Calculated properties

* In₅Au₃Sb [Imm2], (0 1 0)-oriented surface, d_slab = 7.0 Å: BEEF-vdW surface energy per unit area 0.44 J/m²
* Al3AsSb2 [I-4m2], (100) surface, 10.6 Å film: GGA-PBEsol ionization potential 4.89 eV